Simulation summary

Pb4CdTe5 (C2/m) by r2SCAN-L (remark: doubtful: it includes the strain energy of another functional's geometry) => energy of formation -0.48 eV per atom